Computed values

Sc2CuAgO4 (#187) by DFT (r2SCAN) → density 5.059 g/cm³, mean distance to the nearest neighbour 1.994 Å, lattice constant a 3.218 Å, lattice constant c 11.90 Å, mean distance from the Sc site to its 6 nearest neighbours 2.122 Å
SnPb3STe3 (#156) by DFT (PBEsol) → density 6.180 g/cm³, mean distance to the nearest neighbour 3.019 Å, lattice constant a 5.332 Å, lattice constant c 12.61 Å, mean distance from the Pb site to its 4 nearest neighbours 3.066 Å
Sr6SbP5 (#157) by hybrid DFT (HSE06) → density 3.707 g/cm³, mean distance to the nearest neighbour 2.755 Å, lattice constant a 8.233 Å, lattice constant c 6.123 Å, mean distance from the Sr site to its 6 nearest neighbours 3.168 Å
Ir2NbGe2 (#139) by DFT (r2SCAN) → density 12.82 g/cm³, mean distance to the nearest neighbour 2.514 Å, lattice constant a 3.975 Å, lattice constant c 10.21 Å, mean distance from the Ir site to its 4 nearest neighbours 2.420 Å
V3Te4 (#148) by DFT (PBEsol) → density 6.826 g/cm³, mean distance to the nearest neighbour 2.628 Å, lattice constant a 9.858 Å, lattice constant c 11.50 Å, mean distance from the V site to its 9 nearest neighbours 2.702 Å
PdCo2PtSn2 (P3m1) by DFT (r2SCAN) → density 11.50 g/cm³, mean distance to the nearest neighbour 2.606 Å, lattice constant a 4.449 Å, lattice constant c 5.532 Å, mean distance from the Sn site to its first shell of neighbours 2.667 Å
Li2CaAsP (Fmm2), Fmm2 order by DFT (r2SCAN) → density 2.943 g/cm³, mean distance to the nearest neighbour 2.573 Å, lattice constant a 5.828 Å, lattice constant b 17.50 Å, lattice constant c 10.62 Å
TiMo3Si8 (Pm) by DFT (r2SCAN) → density 5.434 g/cm³, mean distance to the nearest neighbour 2.489 Å, lattice constant a 6.110 Å, lattice constant b 3.295 Å, lattice constant c 8.506 Å, β of the conventional cell 90.25 °